compound & space group & case & functional & remark & result \\
\hline
CaMg2Mn2(CN2)5 & P-1 & - & r²SCAN+rVV10 & - & atomic volume 12 A^3/atom \\
monoclinic AgMgAlS3 & Cc & - & r²SCAN+rVV10 & - & bulk modulus K 67 GPa \\
hexagonal Cu3In2Sn & P6/mmm & - & r²SCAN & - & atomic volume 19 A^3/atom \\
tetragonal Ba16Y7PdMo8O48 & I4/mmm & - & r²SCAN+U & - & mass density 6.25 g/cm³; energy relative to the most stable decomposition products 26 meV per atom \\
hexagonal AcPtSn & P-62m & (11-21) facet & RPBE & - & adsorption energy of atomic carbon at the GGA-RPBE level 3.43 eV \\
Ag3Al5S9 & P1 & P on S's site & the study of a defect (r²SCAN, against HSE06's band edges, with one trapped carrier's self-interaction removed) & - & ΔEf of the defect at midgap under optimal growth conditions for its formation -0.38 eV \\
CuInF6 & R-3 & (01-12) surface & HSE06, as a correction to r²SCAN+rVV10 & - & HSE06 depth of the valence band maximum below the vacuum level 11.84 eV; E_vac − E_CBM (HSE06, most stable face) 7.78 eV \\
tetragonal ThRuC2 & P41 & - & r²SCAN & - & modulus of rigidity 57 GPa; modulus of elasticity 156 GPa \\
tetragonal Ba2RhPdB2N2 & P-4m2 & (001) facet & r²SCAN & - & vacuum work function 1.2 eV \\
AlAsS & Pbam & - & r²SCAN+rVV10 & - & mass density 3.26 g/cm³; energy relative to the most stable decomposition products 66 meV per atom; cohesive energy per atom 4.06 eV/atom \\
monoclinic Pb3HfO8 & P2 & - & HSE & - & net magnetic moment μ 0.0 μ_B/atom \\
Ni2Pt & I4/mmm & - & r²SCAN & - & formation energy per atom -0.1 eV/atom \\
tetragonal NbCoAl & P4122 & - & r²SCAN & the magnetic order is undecided & largest local moment 1.56 μB; magnetisation μ0M 0.46 T; unsigned degree of spin polarisation at EF 48 %; FM stabilisation energy against the most favourable competing order 2 meV per magnetic atom \\
triclinic Hf8Zr12O37S & P1 & - & r²SCANh & - & atomic volume 12 A^3/atom \\
monoclinic Ac4Ga2PN5 & C2/c & - & r²SCAN+rVV10 & - & bulk modulus K 102 GPa \\
cubic FePd12Pt3 & Im-3m & - & r²SCAN & - & net magnetic moment μ 0.6 μ_B/atom \\
orthorhombic Co5Si3 & Pbam & - & r²SCAN & - & largest local moment 1.15 μB; magnetisation μ0M 0.00 T; unsigned degree of spin polarisation at EF 0.00 %; FM stabilisation energy against the most favourable competing order -12 meV per magnetic atom \\
hexagonal Ge2WN4 & P63/mmc & - & HSE & - & computed smallest direct gap 2.36 eV; computed E_gap with SO coupling 1.49 eV \\
tetragonal ordered Mg0.8Cd0.2Te & I-4 & - & HSE & - & computed band gap 3.0 eV \\
tetragonal BiZr31O64 & I-4m2 & - & r²SCAN & - & atomic volume 11 A^3/atom \\
alpha-magnesium sesquicarbide & - & - & r²SCAN & - & modulus of rigidity 49 GPa; modulus of elasticity 127 GPa \\
KAl5O2N4 & I-4m2 & - & HSE & - & computed smallest direct gap 5.08 eV \\
triclinic Ti2Nb4N3Cl5F & P-1 & - & r²SCAN+D4 & - & mass density 4.80 g/cm³; energy relative to the most stable decomposition products 110 meV per atom; DOS at the Fermi level 0.33 per eV per atom \\
rhombohedral iron diboride & R-3m & - & r²SCAN & - & computed band gap 0.0 eV \\
tetragonal Mg2Cr8Pd9Pt4Ag & P4/mmm & - & r²SCAN & - & formation energy per atom -0.4 eV/atom \\
triclinic Zn7Mo16TcO56 & P1 & - & r²SCAN & - & formation energy per atom -1.9 eV/atom \\
Mg2PtCu3 & R-3m & (01-12) surface & r²SCAN & - & vacuum work function 4.0 eV \\
orthorhombic Sc2SnO5 & Pnnm & (101) facet & r²SCAN & - & surface formation energy 0.9 J/m^2 \\
monoclinic Ag47InS24 & P2/m & - & r²SCANh & - & formation energy per atom -0.2 eV/atom \\
MnGaO3 & P21 & - & HSE & - & atomic volume 10 A^3/atom \\
hexagonal Ti3W4C7 & P63/mmc & - & r²SCAN & - & resistivity scaling figure of merit ρ0 × λ 62.3 10⁻¹⁶ Ω m²; best-axis ρλ product 42.0 10⁻¹⁶ Ω m²; charge-current spin polarization Pj (majority spin positive) 0.00 % \\
monoclinic Al6CON4 & P21 & - & r²SCAN & - & net magnetic moment μ 0.0 μ_B/atom \\